{"formula": "ordered Ge1.5Si1.5N4", "sg": "Pm", "case": "Sb-on-Ge substitution (Sb_Ge) (site 2 of 3), on 1 of 6 sublattice sites", "xc": "PBE+D3(BJ)", "calculated largest Eg near the Fermi energy [eV]": 1.953, "calculated energy gap between occupied and unoccupied states [eV]": 0.000}
{"formula": "InGaAlSb3", "sg": "P3m1", "xc": "DFT (PBEsol)", "cell volume per atom [Å3/atom]": 30.8}
{"formula": "Mo1 S2 Ta1 Te2", "sg": "P-6m2", "case": "vanadium-on-Ta substitution, on 1 of 4 sublattice sites", "xc": "PBE+D3(BJ)", "electronic density of states near the Fermi level (within about 0.4 eV) [states/eV per atom]": 0.520, "spin polarisation near the Fermi level [%]": -8.04, "net μ_spin per cell [Bohr magnetons]": 1.835, "max. atomic spin moment ms [Bohr magnetons]": 0.909}
{"formula": "C2 Ge1 Si2 Sn1", "sg": "I-4m2", "xc": "r2SCAN meta-GGA", "electronic density of states near the Fermi level (within about 0.4 eV) [states/eV per atom]": 0.087}
{"formula": "Al1 As4 In4 P1", "sg": "R3m", "case": "(11-20) surface plane, film thickness 8.6 Å", "xc": "PBE+D3", "remark": "doubtful: it includes the strain energy of another functional's geometry", "surface energy γ [J m⁻²]": 0.67}
{"formula": "Al1 Ga1 N1 P1", "sg": "R3m", "case": "neutral Ga on the P site (Ga_P), cell size N_atoms = 28", "xc": "DFT (PBE)", "remark": "doubtful: the moment doesn't fit the electron count, so bands are partly filled on this k-mesh", "net μ_spin per cell [Bohr magnetons]": 1.327, "max. atomic spin moment ms [Bohr magnetons]": 0.122}
{"formula": "Ti2PdZn", "sg": "P4/mmm", "case": "(110) surface, 4.5 Å film", "xc": "DFT (PBEsol)", "calculated Eg [eV]": 0.00}
{"formula": "Al1 As2 Ga3 P2", "sg": "Cm", "case": "(010) surface plane, film thickness 7.9 Å", "xc": "r2SCAN+D3(BJ)-ATM", "surface energy γ [J m⁻²]": 0.95}
{"formula": "diantimony tritelluride", "case": "As-on-Te substitution (As_Te) (6-fold site) in a sheet, with 3.7% arsenic and -2% equibiaxial strain in the sheet plane", "xc": "DFT (PBE)", "out-of-plane distance between the outermost atoms [Å]": 7.556, "average bond length at the dopant site (6 nearest neighbors) [Å]": 2.982, "areal strain based on area per atom [%]": 0.000}
{"formula": "La2NP", "sg": "R-3m", "case": "under +1% of biaxial strain in the (0001) plane ({111} on the underlying cubic axes)", "xc": "DFT-LDA", "remark": "doubtful", "electronic density of states near the Fermi level (within about 0.4 eV) [states/eV per atom]": 0.175}
{"formula": "Re1 S1 Te1", "sg": "F-43m", "xc": "HSE06 hybrid DFT", "calculated Eg^dir [eV]": 1.174}
{"formula": "A7 elemental antimony", "case": "neutral C in an interstitial position (C_i), 32-atom cell, μi = μi(pure element)", "xc": "PET-OMat-S (machine-learned potential)", "E_f [eV]": 3.81}
{"formula": "TaNbN2", "sg": "Imm2", "case": "(100) surface, 8.8 Å film", "xc": "DFT (PBE)", "E_vac − EF [eV]": 3.82}
{"formula": "diniobium pentoxide", "sg": "Pmmn", "xc": "DFT (PBE)", "calculated Eg [eV]": 2.31, "lab value": "Nb2O5 (phase not stated): band gap = 3.4 eV (approximate)"}
{"formula": "Cd1 S2 Se4 Zn5", "sg": "R3", "xc": "r2SCAN meta-GGA", "harmonic mean of the directional hole effective masses [m_e]": 0.363, "mixing energy relative to Cd3SSe2 and Zn3SSe2 in the R3 structure [meV atom⁻¹]": 15.45}
{"formula": "cadmium dibromide", "case": "neutral Br monovacancy (V_Br) in a sheet, in the bromine-rich limit, using a cell of 36 atoms", "xc": "DFT (PBEsol)", "remark": "doubtful: it includes the strain energy of another functional's geometry", "E_f [eV]": 3.54}